| Crystal | Space group | Case | expt. | Method | Result |
|---|---|---|---|---|---|
| Na3Pt4Ga7 | Immm, orthorhombic | - | - | r2SCAN | shear modulus 32 GPa; Young modulus 81 GPa |
| plumbic oxide | P63mc, hexagonal | - | PbO2 (β, P42/mnm): optical gap = 1.7 eV | HSE06 | theoretical Eg (direct) 1.29 eV; theoretical band-gap energy (incl. SOC) 1.17 eV |
| InVO4 | Cmcm | (010) surface | - | r2SCAN | E_surf 0.87 J m⁻² |
| NaTaN2 | Pna21 | - | - | r²SCAN+rVV10 | net magnetization 0.00 μB/atom |